PBEsol run on rhombohedral germanium(II) telluride, (11-20) in-plane biaxial strain of +1.6% (remark: without LO-TO splitting) finished: ω_max(Γ) = 129 cm^-1; vs lab value: unstrained GeTe (rhombohedral, R3m): highest zone-centre phonon 140 cm⁻¹ (A1 mode, Raman)
PET-OMat-S (machine-learned potential) run on Ga2NP (#156) finished: cell volume per atom = 16 Å³ per atom
WC run on Nb3HfO8 (#21) finished: ΔEf = -2.9 eV atom⁻¹
RPBE run on HfWO4 (P4/mmm), +3% biaxial strain in the (110) plane finished: cell volume per atom = 11 Å³ per atom
RPBE run on Ni4TiSi3 (#146) finished: ΔEf = -0.4 eV atom⁻¹
PBEsol run on Ni3Ag3Sn2 (Pm), +1.6% uniaxial strain along [100] finished: longest center-to-vertex distance in the Ni coordination polyhedron = 3.049 angstrom, mean transverse strain ε_trans = -0.512 %
PBE run on ditantalum pentoxide (Ta2O5) (#59), +3% uniaxial strain parallel to [001] finished: average electron effective mass = 0.54 m0
WC run on InAlSbAs (#25) finished: minimum optical phonon frequency ω_min at the Γ point (imaginary modes negative) = 54.51 cm^-1
PBE run on lead zirconate titanate 50/50 (Pb2ZrTiO6) (#38) finished: cell volume per atom = 14 Å³ per atom
PBEsol run on TiZrN2 (P4/mmm) finished: compression modulus = 276 GPa
rVV10 run on GaGe2SbTe5 (P3m1), +0.75% biaxial strain in the (0001) plane finished: cell volume per atom = 30 Å³ per atom
HSE06@PBE run on Li2SnN2 (P-3m1), +1.5% uniaxial strain along [0001], other dimensions held finished: computed lowest direct bandgap = 3.220 eV
PBEsol run on WTeMoO9 (#156), sheared by +3% between the [0001] and [1-100] axes (remark: doubtful) finished: mh* (harmonic average over directions) = 1.577 m0
PBE0 run on CuAlAsBr (#24) finished: computed band gap Eg = 2.7 eV
PET-OMAD-S (machine-learned potential) run on La2Sc2PbSi (#107) finished: Voigt–Reuss–Hill shear modulus = 20.72 GPa, modulus of elasticity (Hill average) = 55.59 GPa, elastic tensor component C11 = 125.0 GPa, elastic tensor component C12 = 4.83 GPa, elastic tensor component C13 = 37.71 GPa, elastic tensor component C33 = 117.1 GPa
PBE run on rutile NbO2 (P42/mnm), at 6 GPa finished: average DOS within approximately ±0.2 eV of the Fermi level = 0.516 states/eV per atom, H − H_fluorite = -130.9 meV atom⁻¹